Computed values

* gas-phase electron-impact dissociative ionization e + SO2H2 → S(O)H2⁺ + O + 2e: B2GP-PLYP-D3(BJ)//ωB97X-D3(BJ) (remark: not checked against measurements) minimum energy thermochemically required for the reaction at 0 K 14.35 eV